Simulation summary

With r2SCAN meta-GGA, we obtain for monoclinic La3Y13O24 (C2) an elastic constant C11 of 224 GPa, an elastic constant C12 of 106 GPa, an elastic constant C13 of 89.5 GPa, an elastic constant C22 of 205 GPa, an elastic constant C23 of 110 GPa and an elastic constant C33 of 227 GPa.

With r2SCAN meta-GGA, we obtain for orthorhombic Li4Zn(NH2)6 (C222_1) an elastic constant C44 of 16.9 GPa, an elastic constant C55 of 13.7 GPa and an elastic constant C66 of 15.9 GPa.

Calculations on monoclinic Sc3Al2Ge4 (C2/m) with r2SCAN meta-GGA yield an elastic constant C44 of 79.6 GPa, an elastic constant C55 of 59.3 GPa, an elastic constant C66 of 57.9 GPa, an elastic constant C15 of 12.5 GPa, an elastic constant C25 of 1.1 GPa and an elastic constant C35 of 11.3 GPa.

With r²SCAN+rVV10, we obtain for beta-Hg(IO3)2 an elastic constant C44 of 22.6 GPa, an elastic constant C55 of 17.0 GPa, an elastic constant C66 of 27.0 GPa, an elastic constant C15 of 2.7 GPa, an elastic constant C25 of -1.9 GPa and an elastic constant C35 of -5.6 GPa.

With r2SCAN meta-GGA, we obtain for tetragonal Sr2Pd4SnAs3 (P-4m2) an elastic constant C11 of 121 GPa, an elastic constant C12 of 58.6 GPa, an elastic constant C13 of 85.7 GPa, an elastic constant C33 of 129 GPa, an elastic constant C44 of 30.6 GPa and an elastic constant C66 of 25.9 GPa.

With r2SCAN meta-GGA, we obtain for cubic SrZrF6 (Fm-3m) an elastic constant C11 of 137 GPa, an elastic constant C12 of 8.5 GPa and an elastic constant C44 of 5.4 GPa.

With r2SCAN meta-GGA, we obtain for tetragonal Y2SiS (I4_1/amd) an elastic constant C11 of 191 GPa, an elastic constant C12 of 25.4 GPa, an elastic constant C13 of 23.9 GPa, an elastic constant C33 of 179 GPa, an elastic constant C44 of 39.7 GPa and an elastic constant C66 of 45.8 GPa.

Calculations on triclinic NiTa2F12 (P-1) with r²SCAN+U+rVV10 yield an elastic constant C45 of 0.0 GPa, an elastic constant C46 of -1.7 GPa and an elastic constant C56 of -5.4 GPa.